DFT results

Si(nPr)(OMe)3 adsorbed on bare α-MoO3(010) (coverage 0.77 per nm², reacted: split into SiC3H9O3 (on Mo and O) and C3H7O (with O from the surface, unbound), 1 Si-C bond opened) was studied in r2SCAN+rVV10 (remark: not checked against measurements; other products may be lower), where its adsorption energy of the reacted state relative to the gas-phase molecule (negative if exothermic) equals -1.33 eV.
Within vdW-DF2, MoCl$_5$ on W(110) precovered with 0.5 ML O in threefold hollow sites, (2×1) cell (coverage 0.88 per nm², reacted: split into MoCl4 (on O and W) and Cl (on W), 1 Mo-Cl bond opened) (remark: not checked against measurements; other products may be lower) is found to have an adsorption energy of the reacted state relative to the gas-phase molecule (negative if exothermic) of -2.48 eV.
Si(nPr)(OMe)3 adsorbed on bare Mo(110) (coverage 0.65 per nm², reacted: split into SiC5H13O2 (on Mo) and CH3O (on Mo), 1 Si-O bond opened) was studied in rev-vdW-DF2 (remark: the same calculation in r2SCAN+rVV10 missed its lab check; other products may be lower), where its adsorption energy of the reacted state relative to the gas-phase molecule (negative if exothermic) equals -2.17 eV.
iPrOH adsorbed on bare Ta(110) (coverage 0.81 per nm², reacted: split into C3H7O (on Ta) and H (on Ta), 1 O-H bond opened) was studied in rev-vdW-DF2 (remark: the same calculation in r2SCAN+rVV10 missed its lab check; other products may be lower), where its adsorption energy of the reacted state relative to the gas-phase molecule (negative if exothermic) equals -3.42 eV.
Within r2SCAN+rVV10, SiH2(NEt2)2 adsorbed on bare Ir(111) (coverage 0.63 per nm², reacted: split into SiC8H20N2 (on Ir) and 2 × H (on Ir), 2 Si-H bonds opened) (remark: this method missed its lab check; other products may be lower) is found to have an adsorption energy of the reacted state relative to the gas-phase molecule (negative if exothermic) of -4.59 eV.
NF3 adsorbed on Si(100)-(2×1), with one Cl on each dimer atom (coverage 0.85 per nm², reacted: split into N (on Si) and 3 × F (on Si), 3 F-N bonds opened) was studied in HSE06-D3//r2SCAN+rVV10 (remark: not checked against measurements; other products may be lower), where its adsorption energy of the reacted state relative to the gas-phase molecule (negative if exothermic) equals -8.99 eV.
H2S adsorbed on AlN(10-10), with one NH2 on each top Al and one H on each top N (coverage 1.08 per nm², reacted: split into SH (unbound) and H (on N), 1 S-H bond opened) was studied in rev-vdW-DF2//r2SCAN+rVV10 (remark: not checked against measurements; other products may be lower), where its adsorption energy of the reacted state relative to the gas-phase molecule (negative if exothermic) equals -0.58 eV.
GaMe3 adsorbed on bare bixbyite In2O3(111) (coverage 0.56 per nm², reacted: split into GaC2H6 (on O) and CH3 (on O), 1 Ga-C bond opened) was studied in RPBE-D3//r2SCAN+rVV10 (remark: not checked against measurements; electrons probably enter the slab's conduction band, so it's sensitive to the cell and method; other products may be lower), where its adsorption energy of the reacted state relative to the gas-phase molecule (negative if exothermic) equals -2.02 eV.